The reaction Ru(tmm)(CO)3 → Ru(tmm)(CO)2* + CO (Ru(tmm)(CO)3 = tricarbonyl(trimethylenemethane)ruthenium) on a-SiO$_{2}$ in the dried state (surface concentration of free OH: 1.4/nm²) with Si sites that are strained and exposed (surface cell area 1.45 nm²) was studied in r2SCAN+rVV10 (remark: one patch of a glass that a learned potential made; the slab has a lower form), where its net Bader charge of the reacting O atom at the TS equals -1.65 e, its net Bader charge of the reacting Ru atom at the TS equals 0.87 e and its net Bader charge of the reacting C atom at the TS equals 1.14 e.